r2SCAN+rVV10 run on CF adsorbed on the clean α-Al₂O₃(0001) surface, adsorbed without dissociation, 0.73/nm² (remark: at best metastable, as a reacted form is lower in r2SCAN+rVV10) finished: shortest bond from adsorbate C to surface Al = 1.91 Å, shortest bond from adsorbate C to surface O = 1.48 Å, largest change in C-F bond length on adsorption = 0.062 Å
rev-vdW-DF2 run on CHCHCHC(ads) on Al-terminated CuAl₂(001), θ phase finished: shortest bond from adsorbate C to surface Al = 1.97 Å, shortest bond from adsorbate C to surface Cu = 2.03 Å, longest C-C bond length within the adsorbate = 1.47 Å, C-H bond length within the adsorbate = 1.10 Å
rev-vdW-DF2 run on Al/Sc-terminated Al₃Sc(111) with adsorbed CH₂CHC finished: shortest bond from adsorbate C to surface Al = 1.98 Å, shortest bond from adsorbate C to surface Sc = 2.29 Å, longest C-C bond length within the adsorbate = 1.47 Å, longest C-H bond length within the adsorbate = 1.11 Å
rev-vdW-DF2 run on CH₃CHNCH₃ adspecies on the Al termination of RuAl(100) finished: shortest bond from adsorbate C to surface Al = 2.11 Å, shortest bond from adsorbate N to surface Al = 1.98 Å, C-C bond length within the adsorbate = 1.52 Å, longest C-N bond length within the adsorbate = 1.52 Å
RPBE run on C2H2 adsorbed on bare NiAl(110), coverage 1.08 per nm², intact finished: shortest bond from adsorbate C to surface Al = 2.04 Å
rev-vdW-DF2 run on CCCCC adsorbed on Al/Rh-terminated RhAl(110) finished: shortest bond from adsorbate C to surface Al = 1.92 Å, shortest bond from adsorbate C to surface Rh = 2.10 Å, longest C-C bond length within the adsorbate = 1.31 Å
rev-vdW-DF2 run on CH₃CH₂CH adspecies on the Al termination of Al₃Ti(110) finished: shortest bond from adsorbate C to surface Al = 1.99 Å, shortest bond from adsorbate C to surface Ti = 2.60 Å, shortest bond from adsorbate H to surface Ti = 2.03 Å, longest C-H bond length within the adsorbate = 1.14 Å, longest C-C bond length within the adsorbate = 1.54 Å
rev-vdW-DF2 run on C2 adspecies on the Al termination of Al₃Ta(110) finished: shortest bond from adsorbate C to surface Al = 2.05 Å, shortest bond from adsorbate C to surface Ta = 2.34 Å, C-C bond length within the adsorbate = 1.39 Å